DFT results

With PBE+rVV10L, we obtain for InNbS2Se2 (Pm) (+0.75% uniaxial strain along [001]) a density of states within about 0.2 eV of the Fermi energy of 0.255 states/eV per atom.
Calculations on MnCuTe2 (#164) (with the lattice vectors of MnFeTe2) with DFT (PBE) yield a density of states within about 0.2 eV of the Fermi energy of 0.717 states/eV per atom, an average v_F of 3.875 10⁵ m/s, a spin polarisation of the electronic states near the Fermi level of -29.30 % and a largest local magnetic moment (spin contribution) of 3.126 μ_B.
With DFT (PBEsol), we obtain for RhCuAl2 (P2/m) (on the lattice of NiCuAl2) a density of states within about 0.2 eV of the Fermi energy of 0.328 states/eV per atom and an average v_F of 7.134 10⁵ m/s.
Calculations on PdNi2 (#71) (biaxial ε_∥ = +2%, (010) plane) with DFT (PBEsol) yield a density of states within about 0.2 eV of the Fermi energy of 1.651 states/eV per atom, a spin polarisation of the electronic states near the Fermi level of -80.70 %, a largest local magnetic moment (spin contribution) of 0.708 μ_B, an E_strain of 5.039 meV/atom and a direction-averaged in-plane stress σ_ip (positive for tension) of 3.148 GPa.